DFT results

We ran HSE06 on r2SCAN geometries on a Ga atom (bonded to 4 O at 1.85 to 1.89 Å) in Ga-Zn-O in the amorphous phase (Ga:Zn at. ratio 2:1) (quenched structure 6, no defects) (remark: such values missed their lab check; a learned potential made the glass) and found that its C_Q(⁷¹Ga) is 13.0 MHz.

When monoclinic (P21/c) HfO2 with Mg on 3.12% of the cation sites and Mo on 3.12% of the cation sites (stress-free, one quasi-random Hf30MgMoO64 cell) is calculated with LDA (remark: not checked against measurements), the shortest lattice parameter of the pseudocubic cell is 5.040 angstrom, the intermediate pseudo-cubic cell parameter is 5.130 angstrom and the longest cell edge in the pseudocubic setting is 5.207 angstrom.